A two-dimensional structure of PtSn₂NbS₈ (P2/m) (N = 2 layers) was studied in HSE06+D3(BJ), where its calculated VBM–CBM gap equals 0.0 eV.